Simulation summary

| Compound | Space group | Functional | E$_{form}$ [eV per atom] |
|---|---|---|---|
| TlSbSe$_2$ | P-1 | r2SCAN+rVV10 | -0.38 |
| La$_5$Cr$_3$Tc$_3$O$_{18}$ | P1 | r2SCAN | -2.81 |
| KBaFeRhO$_6$ | F-43m | r2SCAN+U | -1.66 |
| Ca$_2$Mn$_5$Ga$_3$ | I4/mmm | r2SCAN | -0.29 |
| LiBaGdTe3 | Cmcm | PBE | -1.50 |
| Mn$_2$O$_2$(SeO$_4$) | C2 | r2SCAN | -1.41 |
| RbNdZnO$_3$ | C2/m | r2SCAN | -2.33 |
| BeAlAsTe | Pca2$_1$ | r2SCAN+rVV10 | -0.51 |